Computed values

gas-phase reaction GeH3(OEt) → GeH3(OH) + C2H4
functional: transition-state theory on ωB97M(2)//PBE0-D3(BJ)
remark: not checked against measurements
log10 of the high-pressure rate constant in s⁻¹ (200 °C): -15.6
log10 of the high-pressure rate constant in s⁻¹ (300 °C): -10.5
log10 of the high-pressure rate constant in s⁻¹ (400 °C): -6.8